First-principles data

We ran PET-MAD-S 1.6 (machine-learned potential) on rhombohedral Ba<sub>3</sub>PtAu<sub>2</sub>As<sub>3</sub> (space group R32, rhombohedral) and found that its enthalpy of formation is -1.09 eV per atom.

When orthorhombic ZrNb<sub>5</sub> (space group Cmmm, orthorhombic) is calculated with SCAN, the DOS within ~0.2 eV of E<sub>F</sub> is 1.511 states/eV per atom.

When orthorhombic CaLiAuAl (space group Cmc2<sub>1</sub>, orthorhombic) is calculated with r2SCAN meta-GGA, the total EPC strength λ is 0.369 and the average distance an electron travels between collisions at 300 K is 8.015 nm.

We ran r²SCAN50 on cubic NbCoSi (space group F-43m, cubic) (uniaxial [111] strain of +4.5%, laterally clamped) and found that its calculated electronic band gap is 3.46 eV.

When orthorhombic CdSiPAs (space group I2<sub>1</sub>2<sub>1</sub>2<sub>1</sub>, orthorhombic) (fixed MgSiPAs cell) is calculated with r2SCAN meta-GGA, the mean nearest-neighbour distance is 2.351 angstrom and the mean Cd-site bond distance (CN = 4) is 2.595 angstrom.

When monoclinic gadolinium disilicate (space group C2/m, monoclinic) is calculated with HSE06 hybrid DFT, the θ<sub>D</sub>^el is 459.4 K.

When orthorhombic SnGe (space group Pmna, orthorhombic) (under uniaxial strain of -1% in the [010] direction) is calculated with DFT (PBEsol), the calculated electronic band gap is 0.00 eV.

We ran PET-OMat-S (machine-learned potential) on hexagonal Co<sub>4</sub>PtNi (space group P6/mmm, hexagonal) (at 6 GPa) and found that its atomic volume is 11.5 Å3/atom.

We ran PET-OMat-S (machine-learned potential) on rhombohedral Ga<sub>3</sub>C (space group R-3m, rhombohedral) and found that its enthalpy of formation is 0.45 eV per atom.

When monoclinic LaYSc<sub>2</sub>Au<sub>4</sub>In<sub>4</sub> (space group C2/m, monoclinic) is calculated with DFT (PBEsol) (remark: without LO-TO splitting), the highest-frequency Γ mode without LO–TO splitting is 201 1/cm.

When cubic Cs<sub>2</sub>LiBiCl<sub>6</sub> (space group Fm-3m, cubic) is calculated with DFT (PBEsol), the enthalpy of formation is -1.66 eV per atom.

When Na3H2At (space group I4/mmm) (+2% biaxial strain in the (001) plane, other dimensions held) is calculated with rev-vdW-DF2, the strain energy is 2.666 meV atom⁻¹ and the direction-averaged in-plane stress σ<sub>ip</sub> (positive for tension) is 0.995 GPa.

When BaZnO2 (space group Cmcm) (at 8 GPa) is calculated with PET-OMat-S (machine-learned potential) (remark: without LO-TO splitting), the highest-frequency Γ mode without LO–TO splitting is 662 1/cm.

When Ba2Zn2OSe2F2 (space group I4/mmm) is calculated with r2SCAN meta-GGA, the calculated electronic band gap is 2.21 eV.

We ran r2SCAN meta-GGA on trigonal Ti<sub>6</sub>Sc<sub>2</sub>O (space group P-3m1, trigonal) and found that its lowest zone-centre optic mode frequency (negative when imaginary) is 130.8 1/cm.

When TaRu2Si (space group P4/mmm) is calculated with rSCAN (remark: doubtful: it includes the strain energy of another functional's geometry), the enthalpy of formation is -0.53 eV per atom.